First-principles data

orthorhombic NbTiO₄ in Cmmm, neutral vacancy on the Nb sublattice (V_Nb), 24-atom cell / LDA (remark: doubtful) / density of states within about 0.4 eV of the Fermi level 0.217 states/eV per atom
trigonal ReMo₃S₇Te in P3m1, neutral vacancy on the S sublattice (V_S) (site 6 of 7), 36-atom cell / rVV10 / density of states within about 0.4 eV of the Fermi level 0.260 states/eV per atom
tetragonal GeSiN₂ in I4̄2d / PBEsol / density of states within about 0.4 eV of the Fermi level 0.104 states/eV per atom
L12 Pd₃Lu, neutral vacancy on the Lu sublattice (V_Lu), 32-atom cell / r²SCAN (remark: doubtful) / density of states within about 0.4 eV of the Fermi level 0.641 states/eV per atom
InGa3As2Sb2 in Pm, neutral Ga interstitial, 32-atom cell / PBE+D3(BJ) / density of states within about 0.4 eV of the Fermi level 0.115 states/eV per atom
monoclinic Ni₂PAs in C2/m / r²SCAN / density of states within about 0.4 eV of the Fermi level 0.440 states/eV per atom
Si3C in R3m, B substituting for C, 11.1% B / GFN1-xTB (tight binding) (remark: doubtful: it relaxed to a cell whose proportions differ from the given one's by over 8%) / density of states within about 0.4 eV of the Fermi level 0.129 states/eV per atom
α2-ZnAu₃, In on the Au site (In_Au) (site 3 of 3), 8.33% In / PBE / density of states within about 0.4 eV of the Fermi level 0.289 states/eV per atom
orthorhombic Ag₃Sb in Pmmn, Si on the Sb site (Si_Sb), under +2% of biaxial strain in the (010) plane, 12.5% Si / PBEsol / density of states within about 0.4 eV of the Fermi level 0.259 states/eV per atom
monoclinic Ti₅HfN₆ in C2/m / r²SCAN / density of states within about 0.4 eV of the Fermi level 0.391 states/eV per atom
orthorhombic Ag₂Sr in Imma, neutral vacancy on the Sr sublattice (V_Sr), 24-atom cell / PBEsol (remark: doubtful: the average over energy may be far from the value at the Fermi level itself, and can even change the other way) / density of states within about 0.4 eV of the Fermi level 0.345 states/eV per atom
Cu5AuSn2 in Amm2, Pb substituting for Sn (site 2 of 2), 25% Pb / r2SCAN+SOC / density of states within about 0.4 eV of the Fermi level 0.272 states/eV per atom
MoSi4C5 in P3m1, neutral C vacancy (site 3 of 5), 40-atom cell / PBEsol / density of states within about 0.4 eV of the Fermi level 0.251 states/eV per atom
millerite (nickel(II) sulfide) in R3m, Cu on the Ni site (Cu_Ni), 6.67% Cu / PBEsol / density of states within about 0.4 eV of the Fermi level 0.523 states/eV per atom
cubic vanadium carbide, Zr on the vanadium site (Zr_V), 1 in 16 / PBEsol / density of states within about 0.4 eV of the Fermi level 0.529 states/eV per atom
Ti2InN in P63/mmc, Zn substituting for In, 12.5% Zn / LDA / density of states within about 0.4 eV of the Fermi level 0.494 states/eV per atom
GeSi7 in R3, neutral Si-on-Ge antisite, 32-atom cell / GFN1-xTB (tight binding) / density of states within about 0.4 eV of the Fermi level 0.239 states/eV per atom
tetragonal MoRe₃O₁₂ in P4/mmm / PBE / density of states within about 0.4 eV of the Fermi level 0.197 states/eV per atom
trigonal GeSi₂C₂Sn in P3m1 / optB88-vdW / density of states within about 0.4 eV of the Fermi level 0.113 states/eV per atom
triclinic Zn₂NiCuS₈ in P1̄ / PBEsol / density of states within about 0.4 eV of the Fermi level 0.392 states/eV per atom / energy of mixing from NiZnS4 and CuZnS4 in the P21/c structure -1.737 meV/atom / shear modulus (Hill average) 46.98 GPa / Young's modulus (Hill average) 121.9 GPa / highest zone-centre vibration of the computed cell 481.3 cm⁻¹ / Poisson's ratio (Hill average) 0.298
Sn₂Ta₂Se₅S₃, 2D sheet / rSCAN / density of states within about 0.4 eV of the Fermi level 0.329 states/eV per atom
4H hexagonal silver, Pt at a substitutional site (Pt_Ag) (site 2 of 2), 1 in 36 / PBEsol (remark: doubtful) / density of states within about 0.4 eV of the Fermi level 0.297 states/eV per atom
cubic Ga₄As₃N in P4̄3m, P on the As site (P_As), 1 in 12 / LDA (remark: doubtful) / density of states within about 0.4 eV of the Fermi level 0.101 states/eV per atom
orthorhombic NiCoSi₄ in Pmmn, Ru on the Co site (Ru_Co), 1 in 4 / PBEsol / density of states within about 0.4 eV of the Fermi level 0.239 states/eV per atom